Formula & Symmetry & Case & Theory & Remark & Result \\
\hline
Bi$_{2}$NaO$_{6}$Ta & R3 & - & r²SCAN & - & orientationally averaged effective hole mass (harmonic average) 2.940 mₑ \\
AgBaCuSr & F$\bar{4}$3m & - & GGA-PBEsol & - & room-temperature resistivity 28.7 micro-ohm cm \\
Ga3AlN3P & R3m & - & SCAN & - & theoretical direct band gap 0.388 eV \\
AlGaTe2 & Cm & - & rVV10 & - & orientationally averaged effective hole mass (harmonic average) 0.374 mₑ; G$_{H}$ 13.99 GPa; aggregate Young's modulus Y (VRH) 35.32 GPa; highest zone-center phonon frequency of the computed cell 357.5 1/cm; energy of mixing ΔE$_{mix}$ (reference states: GaTe and AlTe, both in space group C2/m) -10.81 meV/atom; Hill-averaged Poisson ratio 0.262 \\
Hf$_{4}$MoNb & Cmmm & - & r2SCAN+D3(BJ)-ATM & - & N(E) within ~0.4 eV of E$_{F}$ 1.028 states/eV per atom; energy of mixing ΔE$_{mix}$ (reference states: Hf$_{5}$Mo and Nb$_{5}$Mo, both in space group Cmmm) 77.96 meV/atom \\
Mo$_{4}$ScTi & F$\bar{4}$3m & in the unit cell of ScHfMo$_{4}$ & r²SCAN & - & electron-phonon mass enhancement parameter λ 0.382; 300 K electron mean free path 5.832 nm \\
CaRuSn & P4/nmm & - & GGA-PBEsol & doubtful & room-temperature resistivity 52.9 micro-ohm cm \\
BiO$_{2}$SY & P3m1 & in the unit cell of LaBiO$_{2}$S & r²SCAN & - & lowest zone-center optical phonon frequency (negative if imaginary) 75.47 1/cm \\
CaIO$_{6}$RbSr & R3 & - & r2SCAN+D4 & - & static dielectric constant ε$_{0}$ 8.6 \\
AlGa$_{5}$N$_{4}$Sb$_{2}$ & P3m1 & - & HSE06 & - & atomic volume 16.2 Å^3/atom \\
YPtZnAl2 & I4mm & - & N12 & - & N(E) within ~0.2 eV of E$_{F}$ 0.499 states/eV per atom \\
HgAlSBr & P3m1 & on the lattice of HgAlSCl & HSE06+D3 & - & theoretical band gap 1.93 eV \\
CNbSnTi & P$\bar{3}$m1 & - & HSE06 & - & formation energy from the elements -0.69 eV/atom \\
ScSi2 & P21/m & - & r2SCAN+D3(BJ) & - & N(E) within ~0.4 eV of E$_{F}$ 0.368 states/eV per atom \\
CoGaHfNi & Imm2 & - & GGA-PBEsol & - & N(E) within ~0.4 eV of E$_{F}$ 0.797 states/eV per atom; highest zone-center phonon frequency of the computed cell 214.8 1/cm \\
Te$_{3}$Y$_{4}$ & R$\bar{3}$m & - & mTASK & - & N(E) within ~0.2 eV of E$_{F}$ 0.444 states/eV per atom \\